PET-MAD-S 1.6 (machine-learned potential) predicts that monoclinic SnSi$_3$O$_8$ in C2/m, No. 12 (-3% [010] uniaxial strain) has a volume per atom of 8.7 Å³ per atom.

SevenNet-0+D3(BJ) (machine-learned potential) predicts that zinc-blende magnesium oxide (constrained to the ZnO lattice) has a K$_0$ of 113 GPa. In the lab, unstrained MgO (Fm-3m) shows a bulk modulus of 162 GPa (300 K).